First-principles data

At the hybrid DFT (HSE06) level, KNaGeO₃ (Pna2₁) shows a calculated Eg of 5.01 eV.
At the r2SCAN+U level, Sr₂UZrO₆ (P2₁/c) shows an enthalpy of formation of -3.55 eV/atom.